DFT results

| compound | space group | functional | (1/ρ)(dρ/dT) at room temperature [% per K] | ρ(77 K) [uOhm cm] | ρ_wire (8 nm, 300 K, best of three axes) [uOhm cm] | current-weighted carrier mean free path ℓ (300 K) [nm] | τ_Drude (300 K) [fs] | κ_e (Wiedemann–Franz, 300 K) [W m⁻¹ K⁻¹] |
|---|---|---|---|---|---|---|---|---|
| Zr6O | P-31m | r²SCAN | 0.36 | 8.8 | 41 | 4.3 | 11 | 14 |
| CaMgPd | Pnma | r²SCAN | 0.36 | 1.7 | 20 | 18 | 24 | 75 |
| DyCd2 | P6/mmm | r²SCAN | 0.34 | 6.7 | 32 | 4.7 | 5.8 | 25 |
| Pt5InSi | P4/mmm | r²SCAN | 0.35 | 3.1 | 30 | 11 | 15 | 47 |
| Pt2CuIn | P4/mmm | r²SCAN | 0.35 | 1.4 | 17 | 22 | 25 | 100 |
| WCoP2 | P63/mmc | PBEsol + SOC | 0.39 | 3.5 | 30 | 5.0 | 9.5 | 28 |
| Zr3Zn3N | Fd-3m | r²SCAN | 0.38 | 17 | 160 | 3.0 | 10 | 5.9 |
| Sc3NiPt2In3 | P-62m | r²SCAN | 0.36 | 6.8 | 25 | 4.5 | 8.2 | 19 |
| LaOsGe3 | I4mm | PBEsol + SOC | 0.36 | 5.6 | 34 | 6.5 | 11 | 22 |
| pyrite-type PtBi2 | - | r²SCAN | 0.34 | 4.8 | 65 | 16 | 19 | 33 |
| BaIrIn2 | Cmcm | PBEsol + SOC | 0.34 | 10 | 44 | 5.3 | 10 | 15 |
| Ti4NbC4 | I4/m | r²SCAN | 0.47 | 2.8 | 43 | 5.0 | 11 | 23 |
| BaAuGe3 | I4mm | r²SCAN | 0.35 | 3.8 | 29 | 10 | 9.8 | 35 |
| ScNiAl2 | Cmcm | r²SCAN | 0.39 | 1.8 | 21 | 10 | 17 | 43 |
| Ba2IrCu | R3m | r²SCAN | 0.34 | 4.6 | 43 | 29 | 50 | 34 |
| Ta2Te | P4/nmm | r²SCAN | 0.35 | 46 | 200 | 2.1 | 4.3 | 3.2 |
| Sc3Mg3PdPt2 | P-62m | PBEsol + SOC | 0.35 | 24 | 74 | 1.8 | 5.1 | 6.2 |
| face-centered cubic Th | - | PBEsol + SOC | 0.34 | 2.4 | 21 | 7.4 | 9.9 | 66 |
| rock-salt CdTe | Fm-3m | PBEsol + SOC | 0.34 | 22 | 110 | 2.3 | 3.0 | 7.7 |
| ScRh2Al | Fm-3m | r²SCAN | 0.39 | 0.85 | 60 | 57 | 85 | 99 |
| CaPd5As2 | Immm | r²SCAN | 0.35 | 15 | 77 | 3.1 | 5.9 | 9.9 |
| W2CoB2 | Immm | r²SCAN | 0.42 | 1.8 | 22 | 6.3 | 14 | 41 |
| SrPdSi3 | I4mm | r²SCAN | 0.38 | 2.8 | 32 | 7.2 | 8.0 | 33 |
| CaAuSn | Imm2 | PBEsol + SOC | 0.35 | 5.6 | 37 | 12 | 15 | 27 |
| HoAu3Al7 | R-3c | r²SCAN | 0.38 | 2.5 | 35 | 16 | 21 | 41 |
| PrB2C2 | P4/mbm | r²SCAN | 0.48 | 1.4 | 33 | 11 | 12 | 47 |
| SrCu2Sn2 | C2/m | r²SCAN | 0.35 | 3.8 | 28 | 8.8 | 10 | 38 |
| Y2Ir2Cu | Immm | PBEsol + SOC | 0.35 | 9.0 | 60 | 3.9 | 8.6 | 16 |
| Ta5As4 | I4/m | PBEsol + SOC | 0.36 | 8.1 | 57 | 6.0 | 14 | 14 |
| In2Te | P-3m1 | PBEsol + SOC | 0.34 | 6.2 | 43 | 7.6 | 7.0 | 27 |
| Ca2CoAl4Ge2 | I4/mmm | r²SCAN | 0.40 | 3.5 | 40 | 9.8 | 16 | 22 |
| Ti2GeSi3 | Pmmn | r²SCAN | 0.43 | 1.4 | 33 | 14 | 28 | 38 |